DFT results

tetragonal P42/nmc ZrO2 with Ga substituting 12.5% of the cation sites and charge-compensating vacancies on 3.12% of the O sites, epitaxially strained to the (001) plane of the polar phase at -2% biaxial strain, in its own lowest-energy orientation, single Zr28Ga4O62 SQS by r2SCAN meta-GGA (remark: the same calculation in r2SCAN+rVV10 missed its lab check; the tetragonal cell is distorted, and is tetragonal only on average) -> energy relative to the monoclinic film 6.3 meV per formula unit